Calculated properties

When the fluorine–magnesium complex (F_i–Mg_In) in c-In2O3 (charge -1, spin 1/2, on the In site with 6 O at a mean 2.18 Å, about C1 symmetry, nucleus: In with 6 O at 2.12 to 2.25 Å, 3.52 Å from the atom with the most spin) is calculated with HSE06 (remark: a lower, rearranged state exists; the isotropic part lacks core polarization), the A_iso(¹¹⁵In) is -14.2 MHz and the axial hyperfine parameter b for indium-115 (with A∥ = a + 2b) is 0.41 MHz. We ran PBEsol on HSE06 geometries on the tungsten–lithium complex (W_In–Li_Zn) in InGaZnO4 (space group P2/m) (Ga and Zn ordered in rows, charge +1, spin 1/2, on the In site with 6 O at a mean 2.19 Å, about C1 symmetry, nucleus: In with 6 O at 2.14 to 2.26 Å, 3.34 Å from the atom with the most spin) (remark: sensitive to the k-mesh; the isotropic part lacks core polarization) and found that its A_iso(¹¹⁵In) is 697 MHz and its axial hyperfine parameter b for indium-115 (with A∥ = a + 2b) is 6.04 MHz. When the oxygen–nitrogen complex (O_P–N_P) in zinc-blende InP (charge 0, spin 1/2, about Cs symmetry, nucleus: In with 4 P at 2.56 Å, 4.25 Å from the atom with the most spin, mean of 2 alike) is calculated with HSE06 (remark: the isotropic part lacks core polarization), the A_iso(¹¹⁵In) is 107 MHz and the axial hyperfine parameter b for indium-115 (with A∥ = a + 2b) is 5.68 MHz. When the vacancy–indium complex (V_Ga–In_Ga) in wurtzite GaN (charge -1, spin 1, about Cs symmetry, nucleus: In with 4 N at 2.04 to 2.19 Å, part of the defect, 4.57 Å from the atom with the most spin) is calculated with r²SCAN on HSE06 geometries (remark: the isotropic part lacks core polarization), the A_iso(¹¹⁵In) is -27.2 MHz and the axial hyperfine parameter b for indium-115 (with A∥ = a + 2b) is 1.37 MHz. When Au on Si's site next to In on Si's site in diamond cubic Si (space group Fd-3m) (charge +1, spin 1/2, about Cs symmetry, nucleus: In with 3 Si at 2.54 to 2.55 Å and 1 Au at 2.73 Å, part of the defect, 4.03 Å from the atom with the most spin) is calculated with HSE06 (remark: the isotropic part lacks core polarization), the A_iso(¹¹⁵In) is -68.5 MHz and the axial hyperfine parameter b for indium-115 (with A∥ = a + 2b) is 12.5 MHz.